| crystal | symmetry | method | remark | formation energy per atom [eV per atom] | experiment |
|---|---|---|---|---|---|
| TiMoCSi | #160 | PET-OMat-S (machine-learned potential) | - | -0.4 | - |
| Ca3PSb | #25 | GGA-PBEsol | - | -0.9 | - |
| TiIr2PtSi4 | #6 | DFT-LDA | doubtful: it includes the strain energy of another functional's geometry | -0.5 | - |
| Sr4HfO6 | #167 | GGA-PBE | - | -3.0 | - |
| ZrMoN2 | #164 | PBEsol+SOC | - | -1.0 | - |
| ScCu2 | #139 | r2SCAN+rVV10 | - | -0.2 | - |
| Nd2Ni6As5 | #139 | GGA-PBE | - | -0.6 | - |
| NbMoO4 | #12 | r²SCAN | - | -2.4 | - |
| MgSiAs2 | #156 | MACE-MPA-0 (machine-learned potential) | - | -0.2 | - |
| zincblende HgTe | - | GGA-PBEsol | - | -0.2 | formation enthalpy -7.6 kcal/mol (298 K) |
| Al4TeSe2S | #156 | MACE-MPA-0+D3(BJ) (machine-learned potential) | - | -0.6 | - |
| AuCuIn2Sn6 | #5 | PBE+rVV10L | doubtful: it includes the strain energy of another functional's geometry | -0.1 | - |